Computed values

| compound | symmetry | case | theory | remark | maximum zone-center phonon frequency (no LO-TO splitting) [cm⁻¹] |
|---|---|---|---|---|---|
| InGa6P7 | Imm2 | +1.6% biaxial strain in the (001) plane | PBEsol | without LO-TO splitting | 371 |